formula & symmetry & case & functional & remark & result \\
\hline
Hf₂Se₃ & C2/m, no. 12 & - & SevenNet-0 (machine-learned potential) & - & formation energy per atom -1.3 eV atom⁻¹ \\
AlSc₃ & Pm3̄m, no. 221 & - & HSE & - & near-Fermi-level density of states (DOS, window half-width ≈ 0.2 eV) 1.095 states/eV per atom; Fermi-surface average of v_F 3.375 10⁵ m/s; G_Hill 44.27 GPa; aggregate Young's modulus Y (VRH) 108.6 GPa; elastic constant C11 108.9 GPa; elastic constant C12 44.99 GPa \\
SnAgNi₂ & Amm2, no. 38 & - & GGA-PBEsol & - & near-Fermi-level density of states (DOS, window half-width ≈ 0.2 eV) 0.652 states/eV per atom \\
Ag7Al & Fmmm & - & HSE & - & lowest optical-branch frequency at the BZ center (negative for an imaginary mode) 54.54 cm^-1 \\
Cu3AgTiTe4 & I222 & -0.8% biaxial strain in the (001) plane & TASK & - & theoretical energy band gap 1.2 eV \\
Al₃Ga₂AsSb₄ & Cm, no. 8 & +2% uniaxial strain along [010], other dimensions held & HSE & - & average distance from each atom to its closest neighbor 2.601 angstrom; distance from antimony to the closest atom in its first coordination shell 2.660 angstrom; longest Sb bond length in the first coordination shell 2.687 angstrom \\
AlTi₂N & P6₃/mmc, no. 194 & -1.6% uniaxial strain along [0001] & PET-OMat-S (machine-learned potential) & - & mean atomic volume 13 Å³ per atom \\
Au₂MnMg & Fm3̄m, no. 225 & - & r²SCAN & - & bulk modulus K 107 GPa \\
Pd₃V₂ & I4/mmm, no. 139 & +3% uniaxial strain along [110], other dimensions held & GGA-PBEsol & - & near-Fermi-level density of states (DOS, window half-width ≈ 0.2 eV) 1.028 states/eV per atom; strain energy E_s 9.892 meV/atom; uniaxial stress (tension positive) 7.709 GPa \\
rocksalt magnesium monosulfide & - & - & GGA-PBEsol & - & theoretical energy band gap 2.7 eV \\
InFe₂Ti & P4/mmm, no. 123 & - & GGA-PBEsol & - & elastic constant C12 91.54 GPa; elastic constant C13 143.1 GPa; elastic constant C33 235.8 GPa; elastic constant C44 115.0 GPa; largest single-site spin moment (m_max) 0.779 Bohr magnetons; E_MAE (easy axis > 0) -0.024 meV/atom \\
C₇H₄Br₂Se & P2₁/m, no. 11 & - & rVV10 & doubtful & average electron effective mass 1.22 m₀ \\
ordered Mg₀.₅Zn₀.₅O & I4̄2d, no. 122 & +1.5% biaxial strain in the (001) plane, other dimensions held & r2SCAN-L & - & harmonic average of the effective mass of holes over crystal directions 1.040 m₀ \\
WV₂S₄Te₂ & P3m1, no. 156 & - & rev-vdW-DF2 & - & near-Fermi-level density of states (DOS, window half-width ≈ 0.2 eV) 0.531 states/eV per atom; near-E_F spin polarization -45.35 %; largest single-site spin moment (m_max) 0.751 Bohr magnetons \\
TiCo4Ge3 & I4/mmm & - & HSEsol & - & near-Fermi-level density of states (DOS, window half-width ≈ 0.2 eV) 0.146 states/eV per atom; near-E_F spin polarization 69.15 %; largest single-site spin moment (m_max) 1.237 Bohr magnetons \\
NbB & Pnma & - & MS0 & - & near-Fermi-level density of states (DOS, window half-width ≈ 0.4 eV) 0.220 states/eV per atom \\
Ga7As5Sb2 & R3m & on the lattice of In7As5Sb2 & HSE & - & theoretical energy band gap 0.0 eV \\
SnCd₂MgO₄ & Imm2, no. 44 & at 20 GPa & vdW-DF-cx & - & near-Fermi-level density of states (DOS, window half-width ≈ 0.2 eV) 0.141 states/eV per atom \\
Bi₂PbSn₂ & I4/mmm, no. 139 & - & HSE & - & theoretical energy band gap 0.0 eV \\
W₃Se₄STe & Cm, no. 8 & at 1 GPa & GFN1-xTB (tight binding) & - & mean atomic volume 18 Å³ per atom \\
TaRb₃Te₄ & I4̄3m, no. 217 & +1.2% biaxial strain in the (001) plane & HSE & - & theoretical energy band gap 2.1 eV \\
ZnCu₂Pt₆ & Fmmm, no. 69 & on the lattice of Au6Cu2Zn & HSE12s & doubtful: it relaxed to a cell whose proportions differ from the given one's by over 8% & theoretical energy band gap 0.0 eV \\
Ni₂Ir₂Ge₃Si & Pm, no. 6 & - & r²SCAN & - & formation energy per atom -0.4 eV atom⁻¹ \\
Al8As3Sb5 & R3m & R3m order with 12% unlike pairs & r²SCAN & - & formation energy per atom -0.4 eV atom⁻¹ \\